{"formula": "trigonal ordered VSe1.75S0.25", "sg": "P3m1, No. 156", "case": "spins alternating (0001) planes", "xc": "DFT (LDA)", "remark": "doubtful: it includes the strain energy of another functional's geometry", "energy relative to the ferromagnetically initialized configuration [meV per V atom]": 2.62}
{"formula": "Ba2SrBr6", "sg": "P-62m", "xc": "AM05", "direction-averaged hole mass mh (harmonic mean) [m_e]": 1.020}
{"formula": "triclinic C18H12N4", "sg": "P-1, No. 2", "case": "at 0.5 GPa", "xc": "r²SCAN+D3(BJ)-ATM", "remark": "doubtful", "direction-averaged hole mass mh (harmonic mean) [m_e]": 0.711}
{"formula": "triclinic GaIn3O12Y4", "sg": "P-1, No. 2", "xc": "SCAN", "remark": "doubtful: it includes the strain energy of another functional's geometry", "heat of formation [eV/atom]": -2.92}
{"formula": "orthorhombic CdCu4HgSn2Te8", "sg": "Amm2, No. 38", "case": "at 8 GPa", "xc": "DFT-HSE06", "theoretical E_gap [eV]": 0.64}
{"formula": "ZrCo5", "sg": "Cmmm", "xc": "PBEsol+SOC", "electronic DOS in a window of about ±0.2 eV centered on the Fermi energy [states/eV per atom]": 0.919, "largest single-site spin moment (m_max) [Bohr magnetons]": 1.328, "maximum on-site orbital magnetic moment (absolute value) [Bohr magnetons]": 0.055, "ΔE (vs. F-43m phase) [meV/atom]": 51.60}
{"formula": "tetragonal LaMnNSi", "sg": "P4/nmm, No. 129", "xc": "DFT-PBEsol", "bulk elastic modulus [GPa]": 150}
{"formula": "orthorhombic ordered In0.25Al0.75As", "sg": "Amm2, No. 38", "xc": "PET-OMat-S+D3(BJ) (machine-learned potential)", "energy per atom referenced to the Pmm2 atomic arrangement [meV/atom]": 8.721}